Simulation summary

Cl substituting for Co at the Σ3 (112)[1-10] symmetric tilt grain boundary in fluorite CoSi2, one solute atom per 1.04 nm² / RPBE (remark: not checked against measurements) / segregation energy at the most stable site, relative to a substitutional site in bulk CoSi2 (negative = favorable segregation) -0.56 eV